Calculated properties

With PBE+U, we obtain for ordered Cs0.5Rb0.5NiCl3 in No. 187 (remark: doubtful: it includes the strain energy of another functional's geometry) an alloy formation enthalpy from the P63/mmc parent compounds RbNiCl3 and CsNiCl3 of 1.859 meV per atom.